Sr3BaO3 (R3m, No. 160) | HSE | density ρ 3.858 g/cc | average nearest-neighbour interatomic distance 2.442 angstrom | cell length a 8.216 angstrom | lattice constant c 9.899 angstrom | average distance from Ba to its 3 nearest neighbors 2.548 angstrom | average distance from Sr to its 3 nearest neighbors 2.429 angstrom
Sn2NiOsNb2 (I-42d, No. 122) | r²SCAN | density ρ 9.817 g/cc | average nearest-neighbour interatomic distance 2.610 angstrom | cell length a 6.110 angstrom | lattice constant c 12.18 angstrom | mean bond length between the Os site and its 8 nearest neighbours 2.665 angstrom
Ga2InZr (I-4m2, No. 119), using the ZrInAl2 cell parameters | rev-vdW-DF2 | DOS near E_F (about ±0.2 eV) 0.315 states/eV per atom | average band velocity magnitude at E_F 6.879 10⁵ m/s
VGe2 (vanadium digermanide) (P6_222, No. 180), using the TiGe2 cell parameters | PBEsol+DMFT | computed band gap 0.00 eV